Sr4Pt (Cmce) by r²SCAN -> surface energy of the most stable facet and termination 0.33 J m⁻², work function of the most stable termination of the lowest-energy surface 2.54 eV
BaRhSb2 (Cmcm) by r2SCAN+rVV10 -> surface energy of the most stable facet and termination 0.65 J m⁻²
Ta5W (C2/m) by GGA-PBEsol -> surface energy of the most stable facet and termination 2.62 J m⁻², work function of the most stable termination of the lowest-energy surface 4.89 eV
La2Fe2Ge2N (C2/m) by r²SCAN -> surface energy of the most stable facet and termination 0.84 J m⁻², work function of the most stable termination of the lowest-energy surface 2.82 eV
Pd4PbGeAs2 (Imm2) by r2SCAN+rVV10 -> surface energy of the most stable facet and termination 0.96 J m⁻², work function of the most stable termination of the lowest-energy surface 4.22 eV
Sc2BiP (P6_3/mmc) by r²SCAN -> surface energy of the most stable facet and termination 0.82 J m⁻², work function of the most stable termination of the lowest-energy surface 4.51 eV
Zr6N (P-31m) by r2SCAN+rVV10 -> surface energy of the most stable facet and termination 1.88 J m⁻², work function of the most stable termination of the lowest-energy surface 3.17 eV
Ba7Sb3O2 (I4/mmm) by r2SCAN+rVV10 -> surface energy of the most stable facet and termination 0.40 J m⁻², work function of the most stable termination of the lowest-energy surface 2.21 eV